Computed values

r2SCAN, Reuss's bound at 300 K run on orthorhombic Ni₃Sb finished: Reuss bulk modulus at 300 K by r2SCAN = 174.7 GPa